When HgCd4S2Se3 (Cm) is calculated with CAM-B3LYP (remark: doubtful: it includes the strain energy of another functional's geometry), the energy of mixing from Cd5S2Se3 and Hg5S2Se3 in the Cm structure is 24.31 meV/atom.